trigonal V3TiC2Ge2 (space group P3m1)
functional: DFT (PBEsol)
lowest optical phonon at the zone centre (negative if imaginary): 111.1 cm⁻¹
resistivity from phonons at 300 K (in the basal plane): 23.35 μΩ cm
resistivity from phonons at 300 K (along c): 54.92 μΩ cm
electron-phonon coupling constant λ: 0.390
electrons' mean free path at 300 K: 4.789 nm

orthorhombic NiAgCu3 (space group Imm2), +3% (001) biaxial strain
functional: r2SCAN meta-GGA
lattice constant a: 2.785 Å
lattice constant b: 3.400 Å
lattice constant c: 13.37 Å
density: 9.369 g/cm³
mean distance to the nearest neighbour: 2.490 Å
shortest distance from Ag to its first shell of neighbours: 2.665 Å

monoclinic LaZrN2I (space group P21/m), 2 GPa
functional: r2SCAN meta-GGA
remark: without LO-TO splitting
top optical phonon: 676 cm-1

triclinic Cd2PbSiPAs3 (space group P1)
functional: TASK
mean electron mass: 0.06 m_e

rhombohedral ordered Cd0.5Zn0.5Te (space group R3m), shear strain of +6.75% between the [1-100] and [0001] directions
functional: MS1
energy relative to the unstrained cell: 6.960 meV/atom
shear stress: 1.070 GPa

orthorhombic ScTiNO2 (space group I212121)
functional: DFT (PBEsol)
energy of formation: -2.70 eV/atom

trigonal AuAlS2 (space group P3m1)
functional: r2SCAN meta-GGA
remark: doubtful
mean electron mass: 0.20 m_e

trigonal Ba3Mg2Cu2As4 (space group P-3m1)
functional: PET-OMat-S (machine-learned potential)
shear modulus (Hill average): 32.97 GPa
Young's modulus (Hill average): 80.79 GPa
elastic constant C11: 96.76 GPa
elastic constant C12: 28.69 GPa
elastic constant C13: 25.47 GPa
elastic constant C33: 88.79 GPa

hexagonal NbRuSi (space group P-6m2)
functional: PET-OMAD-S (machine-learned potential)
shear modulus (Hill average): 83.50 GPa
Young's modulus (Hill average): 223.3 GPa
elastic constant C11: 389.2 GPa
elastic constant C12: 229.4 GPa
elastic constant C13: 114.9 GPa
elastic constant C33: 375.3 GPa

hexagonal NiCo2SiGe (space group P-6m2)
functional: HSE06 hybrid DFT
elastic constant C33: 377.4 GPa
elastic constant C44: 93.91 GPa
Poisson's ratio (Hill average): 0.338
longitudinal speed of sound in a polycrystal: 6.263 km/s
transverse speed of sound in a polycrystal: 3.102 km/s
elastic Debye temperature: 454.7 K

vacancy-ordered double perovskite Rb2SeBr6 (space group Fm-3m)
functional: r2SCAN meta-GGA
remark: without LO-TO splitting
top optical phonon: 216 cm-1

tetragonal Au2AgIn2Sn (space group P-4m2), -1.5% (001) biaxial strain
functional: rMS-RPBEl
volume: 22.9 Å³/atom